{"formula": "HfCp(NMe2)3 adsorbed on dried amorphous SiO2, with strained, exposed Si and 1.4 free OH per nm²", "case": "molecularly adsorbed at 0.69 per nm²", "xc": "RPBE-D3//r²SCAN+rVV10", "remark": "the same calculation in r2SCAN+rVV10 missed its lab check; partly dissociated, with a bond stretched by over 18%; one small patch, and a learned potential made the glass; the surface is metastable, as it has a lower form", "energy of adsorption, negative when adsorption is favorable [eV]": -3.04}
{"formula": "SnI4 on hydroxylated α-Al2O3(0001) with 15.3 bridging OH per nm²", "case": "molecularly adsorbed at 0.73 per nm²", "xc": "ωB97M-V//r²SCAN+rVV10", "remark": "not checked against measurements", "energy of adsorption, negative when adsorption is favorable [eV]": -0.75}
{"formula": "acetic acid adsorbed on Si(100)-(2×1), with one OH and one H on each dimer, and every OH on the same side of the row", "case": "coverage 0.85 per nm², intact", "xc": "r²SCAN+rVV10", "remark": "not checked against measurements; at best metastable, as a reacted form is lower in r2SCAN+rVV10", "energy of adsorption, negative when adsorption is favorable [eV]": -0.78}
{"formula": "HNMe2 adsorbed on fluorinated monoclinic HfO2(-111), with 18.3 F per nm²", "case": "molecularly adsorbed at 0.76 per nm²", "xc": "RPA@PBEsol//r²SCAN+rVV10", "remark": "not checked against measurements; the surface is metastable, as it has a lower form; a bond of the surface opens", "energy of adsorption, negative when adsorption is favorable [eV]": -1.37}